GGA-PBEsol run on MgPbS2 (C2/m) finished: lattice constant a = 17.25 Å, lattice constant b = 3.870 Å, lattice constant c = 7.951 Å, density = 5.678 g/cm³, mean distance to the nearest neighbour = 2.670 Å, β of the conventional cell = 102.3 °
r²SCAN run on Zr3NbCN3 (Amm2) finished: lattice constant a = 3.232 Å, lattice constant b = 6.468 Å, lattice constant c = 9.145 Å, density = 7.305 g/cm³, mean distance to the nearest neighbour = 2.249 Å
r²SCAN run on Ir4Ni (R-3m), under biaxial strain of -2% in the (0001) plane finished: lattice constant a = 2.645 Å, lattice constant c = 32.67 Å, density = 20.83 g/cm³, mean distance to the nearest neighbour = 2.600 Å, shortest distance from Ir to its first shell of neighbours = 2.570 Å, longest distance from Ir to its first shell of neighbours = 2.725 Å
r²SCAN run on B2NP (P-4m2), at 4 GPa finished: lattice constant a = 2.885 Å, lattice constant c = 4.116 Å, density = 3.228 g/cm³, mean distance to the nearest neighbour = 1.727 Å, shortest distance from B to its first shell of neighbours = 1.677 Å, longest distance from B to its first shell of neighbours = 1.878 Å
r²SCAN run on InAl2N3 (Imm2), under biaxial strain of +3.6% in the (001) plane finished: lattice constant a = 3.327 Å, lattice constant b = 10.07 Å, lattice constant c = 4.379 Å, density = 4.774 g/cm³, mean distance to the nearest neighbour = 1.948 Å, shortest distance from Al to its first shell of neighbours = 1.906 Å
r²SCAN run on Ag2GaSn (P4/mmm) finished: lattice constant a = 4.247 Å, lattice constant c = 4.301 Å, density = 8.650 g/cm³, mean distance to the nearest neighbour = 3.003 Å
GGA-PBEsol run on MnMoCo2 (P4/mmm) finished: lattice constant a = 2.514 Å, lattice constant c = 3.590 Å, density = 9.833 g/cm³, mean distance to the nearest neighbour = 2.514 Å, mean distance from Mo to its 12 nearest neighbours = 2.522 Å, mean distance from Mn to its 12 nearest neighbours = 2.522 Å
r²SCAN run on InGa5P5As (P3m1) finished: lattice constant a = 3.931 Å, lattice constant c = 19.32 Å, density = 4.452 g/cm³, mean distance to the nearest neighbour = 2.380 Å
r²SCAN run on ruthenium monoboride (Immm) finished: lattice constant a = 2.917 Å, lattice constant b = 4.933 Å, lattice constant c = 5.702 Å, density = 9.058 g/cm³, mean distance to the nearest neighbour = 1.966 Å
HSE run on Ga3AlPAs3 (R3m), under biaxial strain of +2.4% in the (11-20) plane finished: lattice constant a = 4.040 Å, lattice constant c = 39.94 Å, density = 4.418 g/cm³, mean distance to the nearest neighbour = 2.444 Å, shortest distance from Ga to its first shell of neighbours = 2.409 Å, longest distance from Ga to its first shell of neighbours = 2.508 Å
r²SCAN run on MgHg6Se5Te2 (R3m), under biaxial strain of -2.4% in the (0001) plane finished: lattice constant a = 4.336 Å, lattice constant c = 77.49 Å, density = 7.415 g/cm³, mean distance to the nearest neighbour = 2.670 Å, shortest distance from Mg to its first shell of neighbours = 2.559 Å, longest distance from Mg to its first shell of neighbours = 2.730 Å
r²SCAN run on Ba3Fe2PbO9 (P-3m1) (remark: not the ground state) finished: lattice constant a = 5.724 Å, lattice constant c = 7.029 Å, density = 7.284 g/cm³, mean distance to the nearest neighbour = 2.136 Å
GGA-PBEsol run on HfW (Fd-3m) finished: lattice constant a = 6.571 Å, density = 16.97 g/cm³, mean distance to the nearest neighbour = 2.845 Å
r²SCAN run on Sr2Zn4AlGaGe2 (Amm2) finished: lattice constant a = 6.087 Å, lattice constant b = 6.091 Å, lattice constant c = 10.89 Å, density = 5.582 g/cm³, mean distance to the nearest neighbour = 2.703 Å
r²SCAN run on LiTiPtIn (F-43m) finished: lattice constant a = 6.330 Å, density = 9.553 g/cm³, mean distance to the nearest neighbour = 2.741 Å
r²SCAN run on lanthanum oxide bromide (P4/nmm) finished: lattice constant a = 4.141 Å, lattice constant c = 7.653 Å, density = 5.941 g/cm³, mean distance to the nearest neighbour = 2.698 Å, shortest distance from O to its first shell of neighbours = 2.394 Å, longest distance from O to its first shell of neighbours = 2.394 Å [observed: a = 4.14, c = 7.36 Å (PbFCl type), density = 6.11 g/cm³ (PbFCl type, X-ray density from lattice constants, X-ray diffraction)]